First-principles data

| Formula | Symmetry | System | Functional | Remark | Defect formation energy [eV] |
|---|---|---|---|---|---|
| hexagonal ordered Ti₂Ga₀.₅Al₀.₅N | P6̄m2, No. 187 | neutral Al antisite on the Ti site (site 2 of 2), 32-atom cell, from the pure elements | DFT-r2SCAN | - | 2.01 |
| tetragonal MgSc₂Hf | P4/mmm, No. 123 | neutral Hf antisite on the Mg site, 48-atom cell, from the pure elements | r2SCAN+rVV10+SOC | doubtful: it includes the strain energy of another functional's geometry | 1.37 |
| tetragonal Ta₈W | I4/mmm, No. 139 | neutral Ta monovacancy (14-fold site), 27-atom cell, W-rich | r2SCAN+D3(BJ)-ATM | - | 4.00 |
| tetragonal MgLa₁₄Bi | P4/mmm, No. 123 | neutral La monovacancy (site 5 of 5), 32-atom cell, from the pure elements | DFT-r2SCAN | - | 1.08 |
| tetragonal ordered Mg₀.₈Zn₀.₂Rh | P4/mmm, No. 123 | neutral Mg monovacancy (8-fold site), 40-atom cell, from the pure elements | DFT-r2SCAN | - | 3.39 |
| tetragonal La₂Pd₅Ge₂ | P4/mmm, No. 123 | neutral La monovacancy (12-fold site), 36-atom cell, from the pure elements | PET-OMat-S (machine-learned potential) | - | 3.77 |
| trigonal Sr₃PtIn₃Sn₂ | P31m, No. 157 | neutral Sn monovacancy, 27-atom cell, from the pure elements | r2SCAN-L | doubtful: it includes the strain energy of another functional's geometry | 1.02 |
| cubic Nb₆RhNi | Pm3̄, No. 200 | neutral Ni antisite on the Rh site, 32-atom cell, from the pure elements | DFT-PBEsol | - | 0.92 |